Simulation summary

formula	case	functional	remark	initial-state O 1s binding-energy shift (relative to its element's mean in the defect-free film) [eV]	initial-state O 1s binding-energy shift (relative to the same atom without the defect) [eV]
InGaZnO<sub>4</sub> in the amorphous state	O atom (bonded to 1 In and 2 Ga; 3.04 Å from the defect) at an O vacancy with one H 2.3 Å away (charge -1; as H on metal; the missing O was bonded to 3 In and 1 Ga; the metals nearest to the vacant site are In at 1.9 Å, In at 1.9 Å, Ga at 2.1 Å, In at 2.6 Å and Ga at 3.6 Å)	r2SCAN	not checked against measurements; a learned potential made the glass; it may ionize in a larger cell; metals trap two of the electrons, and in HSE06 such forms are almost never as stable as charge +1; without the cell's charged background, about 0.2 eV higher per unit of positive charge; with the core hole its sign may differ	0.53	0.24
amorphous In-Ga-Zn oxide (In:Ga:Zn = 5:1:6)	O atom (bonded to 2 In and 2 Zn; 2.80 Å from the defect) at an O vacancy with one H 2.7 Å away (charge -1; as H on metal; the missing O was bonded to 1 In and 3 Zn; the metals nearest to the vacant site are Zn at 1.6 Å, Zn at 1.8 Å, In at 2.0 Å, Zn at 2.2 Å and Zn at 3.1 Å)	r2SCAN	not checked against measurements; a learned potential made the glass; it may ionize in a larger cell; metals trap two of the electrons, and in HSE06 such forms are almost never as stable as charge +1; without the cell's charged background, about 0.2 eV higher per unit of positive charge; with the core hole its sign may differ	0.05	0.41
amorphous In-Ga-Zn oxide (In:Ga:Zn = 3:1:1)	O atom (neighbours Ga at 1.88 Å (which has 4 O), Zn at 2.14 Å (4 O), In at 2.14 Å (5 O), In at 2.18 Å (6 O); 2.6 Å from the defect) at an O vacancy (charge 0; the missing O was bonded to 2 In and 2 Zn; nearest metals Zn at 1.4 Å, Zn at 1.5 Å, In at 2.4 Å, In at 2.6 Å and Zn at 3.6 Å)	r2SCAN	not checked against measurements; a learned potential made the glass; with the core hole its sign may differ	0.47	0.36
a-In–Ga–Zn–O with cation ratio In:Ga:Zn = 2:3:1	O atom (bonded to 2 In and 2 Zn; to 2 In and 1 Zn without the defect; 3.50 Å from the defect) at interstitial H (charge -1; as a hydroxyl; nearest metals Zn at 2.3 Å, Zn at 2.4 Å, In at 2.6 Å, Ga at 2.6 Å and Ga at 2.7 Å)	r2SCAN	not checked against measurements; a learned potential made the glass; metals trap two of the electrons, and in HSE06 such forms are almost never as stable as charge +1; includes a lasting rearrangement of the glass; without the cell's charged background, about 0.2 eV higher per unit of positive charge; with the core hole its sign may differ	-0.15	-0.02
amorphous ternary oxide containing indium and zinc in a mole ratio of 5 to 1	O atom (bonded to 4 In; 3.58 Å from the defect) at interstitial H (charge -1; as a hydroxyl; nearest metals Zn at 2.4 Å, Zn at 2.4 Å, Zn at 2.5 Å, In at 2.5 Å and In at 3.1 Å)	r2SCAN	not checked against measurements; a learned potential made the glass; metals trap two of the electrons, and in HSE06 such forms are almost never as stable as charge +1; includes a lasting rearrangement of the glass; without the cell's charged background, about 0.2 eV higher per unit of positive charge; with the core hole its sign may differ	-0.28	0.03
amorphous ternary oxide containing indium and gallium in a mole ratio of 3 to 1	O atom (bonded to 2 In and 2 Ga; 3.76 Å from the defect) at an O vacancy (charge +2; the missing O was bonded to 4 In; nearest metals In at 2.2 Å, In at 2.4 Å, In at 2.7 Å, In at 2.7 Å and In at 3.3 Å)	r2SCAN	not checked against measurements; a learned potential made the glass; includes a lasting rearrangement of the glass; without the cell's charged background, about 0.2 eV higher per unit of positive charge; with the core hole its sign may differ	0.92	0.01
a-In–Ga–Zn–O with cation ratio In:Ga:Zn = 1:2:1	O atom (bonded to 1 In, 1 Ga and 1 Zn; 2.95 Å from the defect) at interstitial H (charge +1; as a hydroxyl; nearest metals Ga at 2.4 Å, Ga at 2.5 Å, Zn at 2.9 Å, In at 3.1 Å and Ga at 3.2 Å)	r2SCAN	not checked against measurements; a learned potential made the glass; without the cell's charged background, about 0.2 eV higher per unit of positive charge; with the core hole its sign may differ	0.20	0.19
amorphous ternary oxide containing indium and zinc in a mole ratio of 1 to 3	O atom (bonded to 3 In and 1 Zn; to 3 In and 2 Zn without the defect; 2.93 Å from the defect) at an O vacancy (charge +2; the missing O was bonded to 1 In and 3 Zn; nearest metals Zn at 2.2 Å, Zn at 2.4 Å, Zn at 2.4 Å, In at 2.6 Å and Zn at 3.1 Å)	r2SCAN	not checked against measurements; a learned potential made the glass; without the cell's charged background, about 0.2 eV higher per unit of positive charge; with the core hole its sign may differ	0.29	0.27
amorphous ternary oxide containing indium and gallium in a mole ratio of 1 to 5	O atom (bonded to 1 In and 2 Ga; 2.89 Å from the defect) at an O vacancy holding two H (charge 0; as two H on metals; the missing O was bonded to 3 Ga; nearest metals Ga at 1.9 Å, Ga at 2.0 Å, Ga at 2.1 Å, Ga at 3.7 Å and Ga at 3.9 Å)	r2SCAN	not checked against measurements; a learned potential made the glass; with the core hole its sign may differ	0.51	0.17
amorphous Ga-Zn oxide (Ga:Zn = 2:1)	O atom (bonded to 3 Ga and 1 Zn; to 2 Ga and 1 Zn without the defect; 2.79 Å from the defect) at an O vacancy holding one H (charge -1; as H on metal; the missing O was bonded to 3 Ga; nearest metals Ga at 1.2 Å, Ga at 1.8 Å, Ga at 2.8 Å, Ga at 2.9 Å and Zn at 3.5 Å)	r2SCAN	not checked against measurements; a learned potential made the glass; metals trap two of the electrons; without the cell's charged background, about 0.2 eV higher per unit of positive charge; with the core hole its sign may differ	-0.31	0.20
amorphous ternary oxide containing indium and gallium in a mole ratio of 1 to 2	O atom (bonded to 1 In and 2 Ga; 2.84 Å from the defect) at an O vacancy (charge +2; the missing O was bonded to 3 Ga; nearest metals Ga at 1.9 Å, Ga at 2.2 Å, Ga at 2.6 Å, In at 2.8 Å and Ga at 3.1 Å)	r2SCAN	not checked against measurements; a learned potential made the glass; includes a lasting rearrangement of the glass; without the cell's charged background, about 0.2 eV higher per unit of positive charge; with the core hole its sign may differ	-0.58	-0.51
a-In–Ga–Zn–O with cation ratio In:Ga:Zn = 10:1:1	O atom (bonded to 2 In and 1 Zn; to 3 In and 1 Zn without the defect; 3.00 Å from the defect) at interstitial H (charge +1; as a hydroxyl; nearest metals In at 2.6 Å, In at 2.6 Å, Zn at 2.7 Å, In at 2.8 Å and In at 3.3 Å)	r2SCAN	not checked against measurements; a learned potential made the glass; without the cell's charged background, about 0.2 eV higher per unit of positive charge; with the core hole its sign may differ	0.01	-0.45